We ran DD-PBE0 on HSE06 geometries on Y on Hf's site next to interstitial H in monoclinic HfO2 [P21/c] (charge -1, spin 1/2, about C1 symmetry, nucleus: O with 4 Hf at 2.12 to 2.29 Å, 2.13 Å from the atom with the most spin) (remark: this charge is never the stable one) and found that its Fermi contact hyperfine coupling a_iso of ¹⁷O is -2.60 MHz, its anisotropic part b of the ¹⁷O hyperfine interaction (A∥ = a_iso + 2b) is -6.99 MHz, its ¹⁷O quadrupole coupling constant is -0.37 MHz and its local spin population from Voronoi analysis is 0.087 electrons. When interstitial Ta in alpha-Al2O3 [R-3c] (charge +2, spin 1/2, about Ci symmetry, nucleus: O with 4 Al at 1.88 to 2.21 Å and 1 Ta at 2.08 Å, 2.08 Å from the atom with the most spin, mean of 2 alike) is calculated with r2SCAN on HSE06 geometries (remark: this charge is never the stable one; in a test radical the isotropic part was over 25% off the all-electron value), the Fermi contact hyperfine coupling a_iso of ¹⁷O is 0.29 MHz and the anisotropic part b of the ¹⁷O hyperfine interaction (A∥ = a_iso + 2b) is -3.87 MHz. When the Sc_Zr-V_O associate in monoclinic ZrO₂ (charge 0, spin 1/2, on the O site with 3 Zr at a mean 2.09 Å, about C1 symmetry, nucleus: O with 3 Zr at 2.11 to 2.30 Å and 1 Sc at 2.22 Å, 4.44 Å from the atom with the most spin) is calculated with DD-PBE0 on HSE06 geometries, the Fermi contact hyperfine coupling a_iso of ¹⁷O is -7.36 MHz, the anisotropic part b of the ¹⁷O hyperfine interaction (A∥ = a_iso + 2b) is -3.69 MHz, the ¹⁷O quadrupole coupling constant is 0.93 MHz and the local spin population from Voronoi analysis is 0.053 electrons. We ran DD-PBE0 on HSE06 geometries on Al on Hf's site next to La on Zr's site in HfZrO4 [Pc] (polar orthorhombic phase, Hf and Zr in alternate (001) planes, charge -1, spin 1/2, about C1 symmetry, nucleus: O with 1 Al at 1.87 Å, 1 O at 2.11 Å, 1 Zr at 2.14 Å and 1 La at 2.50 Å, with the most spin) (remark: this charge is never the stable one) and found that its Fermi contact hyperfine coupling a_iso of ¹⁷O is -54.6 MHz, its anisotropic part b of the ¹⁷O hyperfine interaction (A∥ = a_iso + 2b) is -77.7 MHz, its ¹⁷O quadrupole coupling constant is -7.43 MHz and its local spin population from Voronoi analysis is 0.483 electrons.